Simulation summary

## TiAl(101) on ZrO2(001) (tetragonal zirconia structure)
r²SCAN+rVV10 with HSE06 band edges results
electron barrier height: 0.91 eV

## Pnnm NiSb2(010) on Ia-3 Dy2O3(110)
r²SCAN+rVV10 with HSE06 band edges results
remark: this method failed a lab check: a barrier's change between two metals on one substrate; 4f levels left out
electron barrier height: 1.91 eV
hole barrier height: 3.59 eV

## ScCo/3C-SiC(110) contact
r²SCAN with HSE06 band edges results
remark: this method failed its lab check
electron barrier height: 0.34 eV
hole barrier height: 1.88 eV

## amorphous Al2Si2O7 on GaN
r²SCAN with hybrid band edges results
remark: a learned potential made the glass; this method failed a lab check: barrier for electrons
ΔEc (barrier for electrons): 3.718 eV